First-principles data

[TASK] O-vacancy defect with NH added, near the a-SiO2/a-InGaZnO4 heterointerface, z = 5.6 Å into amorphous SiO2, with z = 0 at interface 1 (remark: one site in one model; shallow levels aren't counted): equilibrium charge state for E_F = E_VBM of a-InGaZnO4 = 1 e, most stable charge state when E_F lies at the CBM of a-InGaZnO4 = 0.00 e